[HSE06 on r2SCAN+rVV10 geometries] bilayer of GaSe-type GaInSe2 (Se-Ga-In-Se from the bottom) on GaSe-type GaInSe2 (Se-In-Ga-Se from the bottom) in AbbA CbbC stacking, atomic planes listed from the bottom, A/B/C for anions and a/b/c for cations (remark: not checked against measurements): computed energy band gap = 1.86 eV
[DFT-LDA] Ce-alloyed polar Pca2₁ HfO2 with Ce on 12.5% of cation sites, epitaxial constraint: polar phase (001), biaxial strain 0%, orientation of lowest energy for this phase, 1 SQS, Hf28Ce4O64 (remark: not checked against measurements): computed energy band gap (counting any defect levels) = 2.08 eV
[HSE06 on r2SCAN+rVV10 geometries] single layer of SnS-type SnGeSeTe with Ge and Te in the upper sublayer and Sn and Se in the lower sublayer, energy-minimized from a polar starting model (remark: not checked against measurements): computed energy band gap = 1.21 eV
[DFT (r2SCAN)] wurtzite AlN doped with Si (6.25% of cation sites), charge-compensated by cation vacancies (2.08% of cation sites), (0001) film, εxx = εyy = +3%, single SQS cell (Al44Si3N48) (remark: the same calculation in HSE06 missed its lab check): computed energy band gap (counting any defect levels) = 3.09 eV
[HSE06 on r2SCAN+rVV10 geometries] monoclinic P21/c Hf0.5Zr0.5O2 co-doped with Y (9.38%) and V (9.38%) on the cation sublattice, fully relaxed, single Hf13Zr13Y3V3O64 SQS (remark: not checked against measurements): computed energy band gap (counting any defect levels) = 3.39 eV
[HSE06 on r2SCAN+rVV10 geometries] Ti-alloyed polar Pca2₁ HfO2 with Ti on 12.5% of cation sites, ε = +2% (biaxial), (001) film, Hf28Ti4O64 SQS supercell, uniform P reversal, spacer and polar layers trading places: computed energy band gap (at the transition state) = 4.66 eV
[HSE06 on r2SCAN+rVV10 geometries] Ga/V co-substituted Pca2₁ ZrO2 (Ga on 3.12% of cation sites, V on 3.12% of cation sites), fully relaxed, single Zr30GaVO64 SQS (remark: not checked against measurements): computed energy band gap (counting any defect levels) = 3.23 eV
[HSE06 on r2SCAN+rVV10 geometries] Mg-Zr co-doped wurtzite AlN with 16.7% Mg and 16.7% Zr on the cation sites, (0001) layer under equibiaxial strain of +2%, one Al32Mg8Zr8N48 special quasi-random cell, domain-wall-free polarity inversion through the h-BN-like layered structure: computed energy band gap (at the transition state) = 1.69 eV
[HSE06 on r2SCAN+rVV10 geometries] AlN with dual cation substitution by Li (8.33%) and Ti (16.7%) in the layered-hexagonal (h-BN-type) phase, layers held planar, fully relaxed, single Al36Ti8Li4N48 SQS (remark: this method missed its lab check): computed energy band gap (counting any defect levels) = 1.98 eV
[HSE06 on r2SCAN+rVV10 geometries] vacancy-compensated Ca-doped Pca2₁ ZrO2, Ca on 6.25% of cation sites and vacancies on 3.12% of O sites, (001) film, εxx = εyy = 0%, single SQS cell (Zr30Ca2O62) (remark: not checked against measurements; the polar phase is strongly distorted): computed energy band gap (counting any defect levels) = 5.34 eV
[HSE06 on r2SCAN+rVV10 geometries] a bilayer of α-In2Se3-type In2Te3 (fourfold side up) on α-In2Se3-type In2Te3 (fourfold side down) in AbBcA BcAaB stacking, sites lettered from the bottom, anions in capitals (remark: not checked against measurements; a layer's own planes slip at some shifts, so it may keep its form only by symmetry): computed energy band gap = 1.07 eV
[HSE06 on r2SCAN+rVV10 geometries] AlN with dual cation substitution by Zn (16.7%) and Ti (16.7%) in the layered-hexagonal (h-BN-type) phase, layers held planar, epitaxial constraint: wurtzite-phase (0001), biaxial strain +2%, single quasirandom configuration, Al32Zn8Ti8N48 (remark: this method missed its lab check): computed energy band gap (counting any defect levels) = 1.30 eV
[PBEsol with spin-orbit coupling] α-In2Se3-type In2SSe2 monolayer ordered S-In-Se-In-Se upward, reversed state with the fourfold cation uppermost, in-plane lattice held at the polar value, polar state having the fourfold cation beneath (remark: not checked against measurements): computed energy band gap = 0.92 eV
[DFT (PBEsol)] layered hexagonal (held flat) ZnO with Ca on 8.33% of the cation sites, clamped to the wurtzite phase's (0001) plane at 0% biaxial strain, one quasi-random Zn44Ca4O48 cell (remark: the same calculation in HSE06 missed its lab check): computed energy band gap (counting any defect levels) = 1.21 eV
[HSE06 on r2SCAN+rVV10 geometries] vacancy-compensated Er-doped Pca2₁ HfO2, Er on 6.25% of cation sites and vacancies on 1.56% of O sites, epitaxial constraint: polar phase (111), biaxial strain -2%, orientation of lowest energy for this phase, 1 SQS, Hf30Er2O63 (remark: not checked against measurements; 4f levels left out): computed energy band gap (counting any defect levels) = 4.87 eV
[HSE06 on r2SCAN+rVV10 geometries] vacancy-compensated Pr-doped Pca2₁ Hf0.5Zr0.5O2, Pr on 18.8% of cation sites and vacancies on 4.69% of O sites, fully relaxed, single Hf13Zr13Pr6O61 SQS (remark: not checked against measurements; the polar phase is strongly distorted; 4f levels left out): computed energy band gap (counting any defect levels) = 5.17 eV